U₂Mo (112̄2) (space group P6/mmm, hexagonal) by DFT-LDA -> E_surf 2.6 J/m^2
ScCuAl4 (space group P4/mmm), (116) surface by DFT (r2SCAN) -> E_surf 1.3 J/m^2
Ta16CuGa7C4 (space group R3m), (11-20) surface by DFT (r2SCAN) -> E_surf 2.6 J/m^2
GeAs₂S (0 1 0) (space group Pmn2₁, orthorhombic) by r2SCAN+rVV10 -> E_surf 0.2 J/m^2
Li₃Nd₂(BO₃)₃ (1 1 1̄) (space group P2₁/c, monoclinic) by r2SCAN+rVV10 -> E_surf 1.1 J/m^2
CaLaPt (1 1 0) (space group P4/mmm, tetragonal) by DFT (r2SCAN) -> E_surf 0.6 J/m^2
HfTa4As5 (space group I41), (101) surface by r2SCAN+rVV10 -> E_surf 2.1 J/m^2
LuNiSi (2 0 1) (space group Pnma, orthorhombic), without spin polarization by DFT (r2SCAN) -> E_surf 1.7 J/m^2
SnGe₂Si (0 0 1) (space group I4̄2d, tetragonal) by DFT (r2SCAN) -> E_surf 1.1 J/m^2
Cu2Ga4Te7 (space group C2), (001) surface by r2SCAN+rVV10 -> E_surf 0.4 J/m^2
MgAl3SiP5 (space group C222), (601) surface by r2SCAN+rVV10 (remark: may be polar) -> E_surf 1.2 J/m^2
Mg₆B₂N (0001) (space group P3̄m1, trigonal) by DFT (r2SCAN) -> E_surf 0.7 J/m^2
CdZnAs4 (space group F222), (311) surface by r2SCAN+rVV10 -> E_surf 0.7 J/m^2
Nd₂Zn₆PbGe₂ (0 0 1) (space group Amm2, orthorhombic) by DFT (r2SCAN) -> E_surf 0.9 J/m^2
Ni2GaO4 (space group Pmma), (012) surface by DFT (r2SCAN) -> E_surf 1.5 J/m^2
Rb₂W₃O₉(TeO₃) (space group P31c, trigonal), (0001) surface plane by DFT (r2SCAN) -> E_surf 0.4 J/m^2
Y3InAs4 (space group Pm-3m), (100) surface by DFT (r2SCAN) -> E_surf 0.6 J/m^2
LaSnBi (1 1 1) (space group Cmcm, orthorhombic) by DFT (r2SCAN) -> E_surf 0.8 J/m^2
AlBO₃ (1 0 0) (space group C2/c, monoclinic) by DFT (r2SCAN) -> E_surf 1.1 J/m^2
Si₂TeS₃ (1 0 0) (space group C2, monoclinic) by r2SCAN+rVV10 (remark: may be polar) -> E_surf 0.7 J/m^2
Na₄Pd₂O (0 0 1) (space group I4/mmm, tetragonal) by DFT (r2SCAN) -> E_surf 0.4 J/m^2
Pt₂TiO₄ (1 0 3) (space group I4₁/amd, tetragonal) by r2SCAN+U -> E_surf 0.9 J/m^2
FeNi2 (space group Immm), (031) surface by DFT (r2SCAN) -> E_surf 2.2 J/m^2
Rb3Te (space group Pnma), (010) surface by DFT (r2SCAN) -> E_surf 0.1 J/m^2